Q: What does DFT-r2SCAN give for Na migration by the interstitial mechanism in rutile GeO2 (P42/mnm) (path: the lowest for long-range travel along one line, charge +1) (remark: not checked against measurements)?
A: The migration barrier at a hydrostatic volume change of -1.5% is 0.259 eV, the migration barrier at a hydrostatic volume change of +1.5% is 0.222 eV, the migration barrier at -2% biaxial strain in the (001) plane is 0.316 eV, the migration barrier at +2% biaxial strain in the (001) plane is 0.167 eV, the migration barrier at -1% strain under uniaxial stress along [100] in the most favourable orientation is 0.305 eV and the migration barrier at +1% strain under uniaxial stress along [100] in the most favourable orientation is 0.284 eV.

Task: estimate the DFT-r2SCAN result for H_i migration in Si-I (path: the lowest for long-range travel, charge +1) (remark: this method missed its lab check).
Answer: migration barrier at a hydrostatic volume change of -1.5% 0.432 eV, migration barrier at a hydrostatic volume change of +1.5% 0.527 eV, migration barrier at -2% biaxial strain in the (001) plane in the most favourable orientation 0.388 eV, migration barrier at +2% biaxial strain in the (001) plane in the most favourable orientation 0.541 eV, migration barrier at -1% strain under uniaxial stress along [110] in the most favourable orientation 0.469 eV and migration barrier at +1% strain under uniaxial stress along [110] in the most favourable orientation 0.502 eV

Task: estimate the DFT-PBEsol result for vacancy-assisted diffusion of substitutional vanadium on titanium sites in C54 TiSi2 (path: the lowest for long-range travel along one line) (remark: a rival form or path lies close; not checked against measurements).
Answer: migration barrier at a hydrostatic volume change of -1.5% 4.538 eV, migration barrier at a hydrostatic volume change of +1.5% 4.259 eV, migration barrier at -2% biaxial strain in the (001) plane 4.655 eV, migration barrier at +2% biaxial strain in the (001) plane 4.066 eV, migration barrier at -1% strain under uniaxial stress along [100] 4.457 eV and migration barrier at +1% strain under uniaxial stress along [100] 4.332 eV

Q: What does DFT-r2SCAN give for Ni_i migration in ferroelectric orthorhombic HfO2 (path: the lowest for long-range travel along one line, charge 0) (remark: not checked against measurements)?
A: The migration barrier at a hydrostatic volume change of -1.5% is 1.022 eV, the migration barrier at a hydrostatic volume change of +1.5% is 0.849 eV, the migration barrier at +2% biaxial strain in the (001) plane is 0.674 eV, the migration barrier at -1% strain under uniaxial stress along [100] is 1.016 eV and the migration barrier at +1% strain under uniaxial stress along [100] is 0.863 eV.

Q: What does DFT-r2SCAN give for Cl migration by the interstitial mechanism in bixbyite In2O3 (Ia-3) (path: the lowest for long-range travel, charge +1) (remark: a rival form or path lies close; not checked against measurements)?
A: The migration barrier at a hydrostatic volume change of -1.5% is 1.423 eV, the migration barrier at a hydrostatic volume change of +1.5% is 1.403 eV, the migration barrier at -2% biaxial strain in the (001) plane in the most favourable orientation is 1.247 eV, the migration barrier at +2% biaxial strain in the (001) plane in the most favourable orientation is 1.311 eV, the migration barrier at -1% strain under uniaxial stress along [110] in the most favourable orientation is 1.428 eV and the migration barrier at +1% strain under uniaxial stress along [110] in the most favourable orientation is 1.434 eV.

Q: What does DFT-r2SCAN give for Au migration by the interstitial mechanism in wurtzite AlN (P63mc) (path: the lowest for long-range travel within one plane, charge +1) (remark: not checked against measurements)?
A: The migration barrier at a hydrostatic volume change of -1.5% is 1.285 eV, the migration barrier at a hydrostatic volume change of +1.5% is 1.207 eV, the migration barrier at -2% biaxial strain in the (001) plane is 1.398 eV, the migration barrier at +2% biaxial strain in the (001) plane is 1.114 eV, the migration barrier at -1% strain under uniaxial stress along [100] in the most favourable orientation is 1.297 eV and the migration barrier at +1% strain under uniaxial stress along [100] in the most favourable orientation is 1.235 eV.

Q: What does DFT-r2SCAN give for Cl migration by the interstitial mechanism in Si2N2O (Cmc21) (path: the lowest for long-range travel along one line, charge -1) (remark: not checked against measurements)?
A: The migration barrier at a hydrostatic volume change of -1.5% is 0.636 eV, the migration barrier at a hydrostatic volume change of +1.5% is 0.582 eV, the migration barrier at -2% biaxial strain in the (001) plane is 0.873 eV, the migration barrier at +2% biaxial strain in the (001) plane is 0.433 eV, the migration barrier at -1% strain under uniaxial stress along [100] is 0.632 eV and the migration barrier at +1% strain under uniaxial stress along [100] is 0.588 eV.

Q: What does DFT-r2SCAN give for Mn_i migration in beta-Ga2O3 (path: the lowest for long-range travel along one line, charge +2) (remark: a rival form or path lies close; the supercell may bias an open shell's anisotropy; not checked against measurements)?
A: The migration barrier at a hydrostatic volume change of -1.5% is 0.550 eV, the migration barrier at a hydrostatic volume change of +1.5% is 0.675 eV, the migration barrier at +2% biaxial strain in the (001) plane is 0.475 eV, the migration barrier at -1% strain under uniaxial stress along [100] is 0.656 eV and the migration barrier at +1% strain under uniaxial stress along [100] is 0.571 eV.